With HSE06, we obtain for the indium–nitrogen complex (In_Sn–N_O) in tetragonal rutile SnO2 (remark: In_Sn–N_O(+4) may not be converged; N_O(+5) can rearrange into a lower defect; N_O(+5) may not be converged; the host may rearrange around N_O(+5)) a binding energy (positive if they attract) (Fermi level at the valence band's top) of 2.74 eV. With r2SCAN+rVV10, we obtain for a random alloy of Sr3Si0.25Ge0.75O (Pnma) a volume of 25.4 Å³/atom. With r2SCAN+rVV10, we obtain for the As–Te antisite pair in rhombohedral SiAsTe3 (R-3) (charge: 0) an energy to exchange two nearby atoms of 0.57 eV. Calculations on monoclinic ZnNi2O5 (C2/m) with r²SCAN yield an energy of formation of -0.98 eV/atom. With r²SCAN, we obtain for a self-trapped hole polaron in rhombohedral La2OSeF2 (R-3m) a trapping energy of 0.22 eV, a level above valence band of 0.72 eV and a distortion energy of 0.50 eV. With r²SCAN, we obtain for the (0001) surface of YPt2In (P63/mmc) (ending in half a plane of Pt over In and, on the other side, ending in half a plane of Pt over Y) a mean surface energy of 1.32 J/m² and a mean tensile surface stress averaged over directions of 1.4 N/m. Calculations on the (0 0 1) surface plane of triclinic MnCs4As2S8 (P-1) (Cs-terminated, with 2 S beneath, from the bulk band edges) with r2SCAN+rVV10 yield an ionization energy of 3.40 eV. With r²SCAN, we obtain for the (10-11) surface plane of hexagonal Ga3Y10Sb3 (P-62m) (Y-terminated, with Y and Ga beneath) a work function of 2.98 eV. Calculations on antisite aluminum on the magnesium sublattice (Al_Mg) in rhombohedral Al2MgS4 (R-3m) (in the growth that favours it most) with r2SCAN+rVV10 with HSE06 band edges yield a formation energy with Fermi level at valence band top (charge +1) of -2.17 eV. Calculations on Te on Cd's site in CdZnTe2 (Cm) (site 2a at 0.24 0 0.74) with r2SCAN+rVV10 with HSE06 band edges (remark: further charges may be stable) yield an emission width at 300 K (hole capture at charge -2) of 0.29 eV. With r2SCAN+rVV10, we obtain for Cu2HfS3 (P21/m) a theoretical layer band gap of 0.83 eV, a theoretical layer least direct gap of 0.84 eV and a theoretical layer band gap with spin-orbit coupling of 0.83 eV. Calculations on O vacancy in Al2GeO5 (Pnnm) (site 4g at 0.07 0.14 0) with r2SCAN with HSE06 band edges (remark: further charges may be stable; The perfect crystal gains by a distortion that a defect or a carrier set off in another calculation, so it is probably unstable at 0 K, and these numbers are for the undistorted form) yield a transition level above valence band (+2/+1) of 2.47 eV, a transition level below conduction band (+2/+1) of 3.23 eV, a transition level above valence band (+1/0) of 2.65 eV and a transition level below conduction band (+1/0) of 3.05 eV. Calculations on the (103) surface of CoPd3Cu2 (P4/mmm) (ending in CoPd3Cu2 over CoPd3Cu2) with r²SCAN yield a tensile surface stress averaged over directions of 2.1 N/m. With r²SCAN, we obtain for the (100) surface of Ta3Nb5 (P4/mmm) (ending in Ta2Nb2 over TaNb3) a work function of 3.60 eV. With r²SCAN, we obtain for the (11-20) surface of CuGeO3 (R-3) (ending in O over O and Ge, from the bulk band edges) an electron affinity of 5.64 eV. Calculations on the (1 0 0) surface plane of orthorhombic Ca2LiSi3 (Pnnm) (Ca-terminated, with Si beneath and, on the other side, Li-terminated, with Si beneath) with r²SCAN yield a mean surface energy of 1.10 J/m² and a mean tensile surface stress averaged over directions of 1.0 N/m. Calculations on interstitial oxygen (O_i) in anhydrite (CaSO4) with r2SCAN with HSE06 band edges yield a transition level above valence band (+1/0) of 1.47 eV, a transition level below conduction band (+1/0) of 6.62 eV, a transition level above valence band (0/-1) of 3.28 eV, a transition level below conduction band (0/-1) of 4.81 eV, a transition level above valence band (-1/-2) of 4.51 eV and a transition level below conduction band (-1/-2) of 3.58 eV. Calculations on the (10-10) surface plane of trigonal ScZnAgF6 (P-31c) (terminated by a half layer of Ag2F4, with ZnSc beneath) with r²SCAN yield an outer atoms move out from slab middle (F) of -0.09 Å and an outer atoms move out from slab middle (Ag) of -0.10 Å. With r2SCAN with HSE06 band edges, we obtain for a praseodymium-on-magnesium substitution (Pr_Mg) in normal spinel TiMg2O4 (Fd-3m) (in the growth that favours it most) (remark: further charges may be stable) a formation energy with Fermi level at valence band top (charge +1) of -1.33 eV and a formation energy with Fermi level at valence band top (charge 0) of 3.88 eV. With HSE06, we obtain for the (100) surface of Ba2NdBiO6 (C2/m) (ending in O over 2 Ba, from the bulk band edges) (remark: 4f levels left out) an ionization energy of 5.18 eV. With r²SCAN, we obtain for orthorhombic TlAu3Mg2La3 (Amm2) a states at Fermi level with spin-orbit coupling of 0.66 per eV per atom. Calculations on the (1 0 0) surface plane of orthorhombic FeYO3 (Pnma) (terminated by 2 O, with Y beneath, from the bulk band edges) with r2SCAN+U yield an ionization energy of 6.25 eV. Calculations on a fluorine-on-tellurium substitution (F_Te) in rhombohedral ordered MgTe0.25Se0.75 (R3m) (in the growth that favours it most) with r2SCAN+rVV10 with HSE06 band edges yield a formation energy with Fermi level at valence band top (charge +1) of -0.45 eV. Calculations on trigonal MnTeSe (P3m1) with r2SCAN+rVV10 yield an exfoliation energy of 24.5 meV/Å², an exfoliation energy of 99 meV/atom, a layer states at Fermi level of 0.33 per eV per atom, a layer step in vacuum level of 0.72 eV and a layer net moment of 3.08 μB per formula unit. Calculations on the iron–silicon complex (Fe_Ga–Si_Ga) in monoclinic Ga2O3 with r²SCAN yield a transition level above valence band (+2/+1) of 0.25 eV and a transition level above valence band (+1/0) of 2.80 eV. With r²SCAN, we obtain for the (1 0 1) surface plane of orthorhombic Y3Ge5 (terminated by a half layer of Ge, with Ge and Ge beneath) a work function of 3.90 eV. Calculations on the (101) surface of Cu2MgSiTe4 (I-42m) (ending in half a plane of Mg over Te, from the bulk band edges) with r2SCAN+rVV10 yield an ionization energy of 5.16 eV. Calculations on the (1 0 3) surface plane of orthorhombic V2TiC2 (Immm) (V-terminated, with TiC2 beneath) with r²SCAN yield a work function of 4.16 eV. Calculations on antisite sulfur on the cadmium sublattice (S_Cd) in orthorhombic ordered Hg0.75Cd0.25S (Pmn21) (in the growth that favours it most) with r2SCAN+rVV10 with HSE06 band edges (remark: further charges may be stable) yield a formation energy with Fermi level at valence band top (charge +4) of 0.99 eV, a formation energy with Fermi level at valence band top (charge +3) of 0.78 eV, a formation energy with Fermi level at valence band top (charge +2) of 0.64 eV, a formation energy with Fermi level at valence band top (charge +1) of 0.96 eV and a formation energy with Fermi level at valence band top (charge 0) of 1.57 eV. Calculations on the (110) surface of BaMoO4 (I41/amd) (ending in 2 O over BaMo, from the bulk band edges) with r²SCAN yield an electron affinity of 3.36 eV. With HSE06, we obtain for the (0 1 1) surface plane of orthorhombic BaTeS3 (Pnma) (S-terminated, with Ba beneath, from the bulk band edges) an electron affinity of 2.58 eV. With HSE06, we obtain for the beryllium–magnesium complex (Be_Si–Mg_Si) in 4H-SiC (P63mc) (remark: another spin is within 0.1 eV) a net spin moment (charge -1) of 1 μB and a net spin moment (charge -2) of 0 μB.